Simulation summary

| compound | symmetry | case | functional | result |
|---|---|---|---|---|
| LiNbO3-type ZnGeO3 | R3c | +2% biaxial strain in the (10-10) plane | PBE | effective mass of electrons 0.19 mₑ |
| ordered Ge<sub>0.9</sub>Si<sub>0.1</sub> | I-4m2 | +1.2% biaxial strain in the (001) plane | r2SCAN | volume 22.9 Å³ per atom |